DFT results

TPSS run on TiZrCN [R3m], neutral antisite Ti on the Zr sublattice (Ti_Zr), 28-atom supercell finished: average DOS within approximately ±0.4 eV of the Fermi level = 0.311 states/eV per atom
DFT-HSE06 run on nickel cobalt selenide (NiCo2Se4) [I41/amd], Sb dopant on a Se site (Sb_Se), substitution level 1/16 finished: average DOS within approximately ±0.4 eV of the Fermi level = 0.372 states/eV per atom
r²SCAN+SOC run on Sc3RhGa2 intermetallic [P4/mmm], neutral antisite Sc on the Ga sublattice (Sc_Ga), 24-atom supercell finished: average DOS within approximately ±0.4 eV of the Fermi level = 0.696 states/eV per atom
DFT-r2SCAN run on HfTi3Br10I2 [Cm] (remark: doubtful) finished: average DOS within approximately ±0.4 eV of the Fermi level = 0.335 states/eV per atom, spin polarization around the Fermi energy = 33.34 %, largest atomic spin magnetic moment = 1.093 μB
DFT-r2SCAN run on Ti8CoIr7Rh8 [P2] finished: average DOS within approximately ±0.4 eV of the Fermi level = 0.665 states/eV per atom
DFT (LDA) run on TaNbSi3C5 [P3m1] finished: average DOS within approximately ±0.4 eV of the Fermi level = 0.340 states/eV per atom
DFT-r2SCAN run on Sn5Ge7 [Cm], In substituting for Sn (site 2 of 5), 1 in 10 finished: average DOS within approximately ±0.4 eV of the Fermi level = 0.143 states/eV per atom
r²SCAN+SOC run on titanium indium nitride (Ti2InN) [R3m], neutral interstitial B atom (B_i), 28-atom supercell finished: average DOS within approximately ±0.4 eV of the Fermi level = 0.495 states/eV per atom
DFT-r2SCAN run on CuAg4Au3Al intermetallic [Cm] finished: average DOS within approximately ±0.4 eV of the Fermi level = 0.272 states/eV per atom, excess enthalpy over a mechanical mixture of Cm Ag4Au4Al and Cm Cu4Ag4Al = -21.28 meV atom⁻¹
DFT-r2SCAN run on Hf4SiN2 [Cmcm], neutral Hf self-interstitial (Hf_i), 42-atom supercell finished: average DOS within approximately ±0.4 eV of the Fermi level = 0.347 states/eV per atom
optPBE-vdW run on D024 TiPd3 [P63/mmc] finished: average DOS within approximately ±0.4 eV of the Fermi level = 0.561 states/eV per atom
BEEF-vdW run on Ca2Zn4AlGe3 [P-4m2], neutral Al interstitial, 40-atom cell finished: average DOS within approximately ±0.4 eV of the Fermi level = 0.223 states/eV per atom
DFT-PBEsol run on rock-salt NbC [Fm-3m], Mg substituting for Nb, 1 in 16 finished: average DOS within approximately ±0.4 eV of the Fermi level = 0.354 states/eV per atom
DFT-r2SCAN run on Hf3RhCoCuAl3 [P-6] finished: average DOS within approximately ±0.4 eV of the Fermi level = 0.376 states/eV per atom
MS-B86bl run on LaRhNiGa2 intermetallic [P4/nmm] finished: average DOS within approximately ±0.4 eV of the Fermi level = 0.573 states/eV per atom
DFT (LDA) run on Co8Al7W [Fd-3m], far pair finished: average DOS within approximately ±0.4 eV of the Fermi level = 0.674 states/eV per atom, spin polarization around the Fermi energy = 11.90 %, total spin magnetic moment of the cell = 4.429 μB, largest atomic spin magnetic moment = 0.337 μB